According to r2SCAN, LaHo3S6 (P21/m) (remark: 4f moments left out) has a net moment of 0.00 μB/atom.
At the r2SCAN level, Hf8C3N2 (C2/m) shows a net moment of 0.00 μB/atom.
According to r2SCAN+rVV10, MgGa2SnAs4 (I-42m) has a net moment of 0.00 μB/atom.
At the HSE06 level, CdAsP (I212121) shows a net moment of 0.00 μB/atom.
At the r2SCAN+rVV10 level, LaGeBi (Cmcm) shows a net moment of 0.00 μB/atom.
At the r2SCAN+rVV10 level, Ta2Se9 (P-1) shows a net moment of 0.00 μB/atom.
At the r2SCAN level, In4SbTe3 (I4/mmm) shows a net moment of 0.00 μB/atom.
According to r2SCAN+rVV10, AgNb2Te4 (Pm) has a net moment of 0.00 μB/atom.
According to r2SCAN, Sc3InO6 (Cmc21) has a net moment of 0.00 μB/atom.
At the r2SCAN+rVV10 level, Y2PdSe (Cmcm) shows a net moment of 0.00 μB/atom.
At the HSE06 level, calcium scandium oxide (Cmce) shows a net moment of 0.00 μB/atom.
At the r2SCAN level, Sc3Ni2 (I4/mmm) shows a net moment of 0.00 μB/atom.
According to PBEsol, D019 Ti3In (P63/mmc) has a net moment of 0.00 μB/atom.
At the HSEsol level, NaSmS2 (R-3m) (remark: 4f moments left out) shows a net moment of 0.00 μB/atom.
According to r2SCAN+U, Cd2Pt3O8 (C2/m) has a net moment of 0.00 μB/atom.
According to PBEsol, ZrNbPt6 (P4/mmm) has a net moment of 0.00 μB/atom.
At the HSE06+D3 level, Ge2Te3 (R-3) shows a net moment of 0.00 μB/atom.
According to r2SCAN+rVV10, silver tetrathioarsenate (Pmn21) has a net moment of 0.00 μB/atom.
According to PBEsol, SrCaTl (Pnma) has a net moment of 0.00 μB/atom.
According to r2SCAN, hexagonal barium metatitanate has a net moment of 0.00 μB/atom.
According to r2SCAN+rVV10, Ni5SnAs2 (I4/mmm) has a net moment of 0.00 μB/atom.
At the r2SCAN level, rock salt thorium monosulphide shows a net moment of 0.00 μB/atom.
At the r2SCANh level, Sc3Al5O12 (Ia-3d) shows a net moment of 0.00 μB/atom.
According to r2SCAN, ThNiAg (P-62m) has a net moment of 0.00 μB/atom.
According to r2SCAN, sodium aluminum tetrafluoride (Cmcm) has a net moment of 0.00 μB/atom.
At the r2SCAN level, AlSiCN (Pmn21) shows a net moment of 0.00 μB/atom.
According to r2SCAN+rVV10, MgPb2Bi2 (Cmc21) has a net moment of 0.00 μB/atom.
At the r2SCAN+rVV10 level, ScGeTe3 (P21/m) shows a net moment of 0.00 μB/atom.
According to r2SCAN, Hf3Ni4Si4 (Immm) has a net moment of 0.00 μB/atom.
At the r2SCAN level, ScSe2 (C2/m) shows a net moment of 0.00 μB/atom.
According to r2SCAN, TiAuGa2 (P4/mmm) has a net moment of 0.00 μB/atom.
According to r2SCAN, LiNiZn3 (Cmcm) has a net moment of 0.00 μB/atom.